DFT results

monoclinic LiSnTe<sub>2</sub> in C2/c, No. 15 by r2SCAN => magnetic moment 0.00 μB per atom
Ti2NbZn in I4/mmm by r2SCAN+rVV10 (remark: the magnetic order is undecided) => magnetic moment 0.00 μB per atom
ilmenite-type CuVO3 in R-3 by r2SCAN+rVV10 => magnetic moment 0.00 μB per atom
CdZnTe2 in P-4m2 by r2SCAN+rVV10 => magnetic moment 0.00 μB per atom
hexagonal Ba<sub>3</sub>Fe<sub>2</sub>WO<sub>9</sub> in P6<sub>3</sub>mc, No. 186 by r2SCAN+U => magnetic moment 0.00 μB per atom
tetragonal ZrGeTe in P4/nmm, No. 129 by r2SCAN+rVV10 => magnetic moment 0.00 μB per atom
Sr2CuGaO3S in P4/nmm by r2SCAN+rVV10 => magnetic moment 0.00 μB per atom
ScTi2Al5 in P4/mmm by PBEsol => magnetic moment 0.00 μB per atom
trigonal Mg<sub>2</sub>SCl<sub>2</sub> in P-3m1, No. 164 by r2SCAN => magnetic moment 0.00 μB per atom
tetragonal CuMg<sub>2</sub>GaTe<sub>4</sub> in I-42m, No. 121 by r2SCAN+rVV10 => magnetic moment 0.00 μB per atom
hexagonal CoAl<sub>6</sub>Ge<sub>2</sub> in P-62m, No. 189 by r2SCAN+rVV10 => magnetic moment 0.00 μB per atom
tetragonal Mg<sub>6</sub>CdZnO<sub>8</sub> in P4/mmm, No. 123 by r2SCAN => magnetic moment 0.00 μB per atom
W2N in P63/mmc by rev-vdW-DF2 => magnetic moment 0.00 μB per atom
cubic HfAu<sub>2</sub>Zn in Fm-3m, No. 225 by r2SCAN => magnetic moment 0.00 μB per atom
monoclinic Y<sub>5</sub>Re<sub>2</sub>O<sub>12</sub> in C2/m, No. 12 by r2SCAN (remark: the magnetic order is undecided) => magnetic moment 0.00 μB per atom
hexagonal diyttrium dioxide sulfide in P-3m1, No. 164 by r2SCAN0 => magnetic moment 0.00 μB per atom